Calculated properties

When V2O (P2_1/c, no. 14) (non-spin-polarized) is calculated with r²SCAN, the formation energy is -1.39 eV/atom. Measurements on V2O (phase not stated) find a formation enthalpy of -456 kJ/mol.
When Li2CaSiO4 (lithium calcium silicate) (I-42m, no. 121) is calculated with r2SCAN+rVV10, the K0 is 107 GPa.